DFT results

FrLiZnS2 [I-4m2]; r²SCAN; electron density-of-states effective mass 0.24 m_e; conduction band effective density of states N_c at 300 K 3e+18 cm^-3; splitting between the lowest and second-lowest conduction bands 1.19 eV; effective mass of holes 2.0 m_e; hole density-of-states effective mass 4.2 m_e; hole effective density of states (Nv) at 300 K 2.1e+20 cm^-3
Ca3Mg5Si8O24 [P1]; r²SCAN; Pugh's ratio B/G 1.58; v_l 7.88 km s⁻¹; transverse acoustic velocity 4.62 km s⁻¹; average sound velocity 5.12 km s⁻¹; Debye characteristic temperature 687 K; glass limit of κ_lat 1.9 W/mK
C4H2CsN3O4 [P21/c]; r2SCAN+rVV10; ΔH_f -0.75 eV/atom
Zr2PtAu [P21/m]; r²SCAN; intraband plasma frequency 3.71 eV; v_F,rms 4.04 ×10⁵ m/s; interconnect figure of merit ρλ 15.7 ×10⁻¹⁶ Ω m²; smallest intraband plasma frequency 2.70 eV; largest intraband plasma frequency 4.41 eV; best-axis ρλ 11.6 ×10⁻¹⁶ Ω m²
YTaRu2 [Fm-3m]; r²SCAN; incompressibility 190 GPa
Cu2ZnSnS4 [P-42m]; r²SCAN; VB1–VB2 splitting 0.00 eV
Y12Fe6Sn [Im-3]; r²SCAN; total DOS at the Fermi energy calculated with SOC 0.89 per eV per atom
Ni6ZnGa [P4/mmm]; r²SCAN; bare intraband plasma frequency ħω_p 4.88 eV; lowest of the three principal unscreened plasma energies 4.81 eV; lowest plasmon frequency 13.88 eV; localized surface plasmon resonance quality factor −ε_1/ε_2 at 633 nm 0.53; solar absorptivity of the opaque material 32 %; light transmittance τ_v of a 10 nm layer 22 %
Y2TiRuSi2 [P-4m2]; r²SCAN; ρλ figure of merit along the worst transport axis 30.5 ×10⁻¹⁶ Ω m²; transport spin polarization P_t 32 %
CuV2Se4 [Pm]; r²SCAN; intraband plasma frequency 1.34 eV; v_F,rms 1.74 ×10⁵ m/s; interconnect figure of merit ρλ 53.3 ×10⁻¹⁶ Ω m²; smallest intraband plasma frequency 0.90 eV; largest intraband plasma frequency 1.58 eV; best-axis ρλ 36.0 ×10⁻¹⁶ Ω m²
Sr2UVO6 [P21/c]; r2SCAN+U; magnitude of the U spin magnetic moment with spin-orbit coupling 0.81 μB; magnitude of the V spin magnetic moment with spin-orbit coupling 1.52 μB
BaCrThN4 [P21/m]; r²SCAN; elastic shear modulus 24.8 GPa; Young's modulus of elasticity 67.0 GPa; transverse contraction ratio 0.35; volumetric mass density 6.65 g/cm^3; bulk modulus 71.8 GPa; universal anisotropy factor A_U 3.5
CaY5In3 [P63/mcm]; r²SCAN; modulus of the indium nuclear quadrupole coupling e²Qq/h 61.4 MHz; max. NQR freq. (In) 10.1 MHz
Sc7Ge2Te2 [Imm2]; r²SCAN; intraband plasma frequency 1.32 eV; v_F,rms 1.70 ×10⁵ m/s; interconnect figure of merit ρλ 54.6 ×10⁻¹⁶ Ω m²; smallest intraband plasma frequency 0.99 eV; largest intraband plasma frequency 1.58 eV; best-axis ρλ 44.0 ×10⁻¹⁶ Ω m²
MnCo3Ga2 [P-3m1]; r²SCAN; average Bader volume of Mn 10.3 Å^3; average Bader volume of Co 12.0 Å^3; average Bader volume of Ga 11.6 Å^3
Rb4SrCd3F12 [Im-3m]; HSE; theoretical VBM–CBM gap 5.77 eV